Within RPBE, the Σ27 (552)[1-10] symmetric tilt grain boundary in fcc Ir (remark: the same calculation in r2SCAN missed its lab check) is found to have a grain boundary energy of 1.368 J/m².
a tetragonal PbTiO₃(001) film (space group P4mm) between two short-circuited SrO-terminated SrMoO₃(001) electrodes (ferroelectric thickness 17 cation layers, TiO₂ terminal planes, cubic perovskite SrMoO₃ contacts strained to match the film, ideally abrupt interfaces, one domain) was studied in LDA on r2SCAN+rVV10 geometries (remark: the same calculation in r2SCAN+rVV10 missed its lab check; sensitive to the k-mesh; carriers spilled into the film in r2SCAN+rVV10, so barriers and fields reflect a pinned band edge, not the interface; includes any change in the interface's bonding), where its change in the electron barrier on polarization switching (pointing away from the electrode minus toward it) equals 0.95 eV.